Formula, Space group, Case, Theory, Remark, Thermoelectric power (TEP) at 900 K with doping of 1e+18 per cubic centimetre [uV/K], Thermoelectric power (TEP) at 900 K with doping of 1e+19 per cubic centimetre [uV/K], Thermoelectric power (TEP) at 900 K with doping of 1e+20 per cubic centimetre [uV/K], Thermoelectric power (TEP) at 900 K with doping of 1e+21 per cubic centimetre [uV/K]
BZT (Ta2ZnBa3O9), -, hole carriers, r2SCAN + spin-orbit coupling, -, 876, 678, 479, 280
TaCoTe2, P3m1, n-type carriers, r2SCAN + spin-orbit coupling, "The undoped crystal's own electrons and holes change the coefficient by 10 μV/K or more up to 10¹⁹ per cm³ at 600 K and up to 10²⁰ at 900 K, and the second set's often at heavier doping and lower temperature too. Those values, of which some even have their sign reversed, hang on the gap, and on giving electrons and holes the same relaxation time. r2SCAN usually makes a gap too narrow. HSE06 gives these bands a gap of 0.70 eV", 17, -26, -282, -216
ScBiCa2O6, P2_1/c, n-type carriers, HSE06 + spin-orbit coupling, -, -676, -478, -290, -134
AlB2-type ZrB2, -, n-type carriers, HSE06 + spin-orbit coupling, -, -29, -29, -29, -26
calcite-type AlBO3, R-3c, hole carriers, r2SCAN + spin-orbit coupling, -, 837, 639, 442, 252
AlSc3O6, R-3, hole carriers, r2SCAN + spin-orbit coupling, -, 845, 647, 448, 251
ZnK4As2, R-3m, hole carriers, HSE06 + spin-orbit coupling, -, 786, 616, 418, 215
La3SbO7, Cmcm, electrons, r2SCAN + spin-orbit coupling, -, -583, -385, -198, -60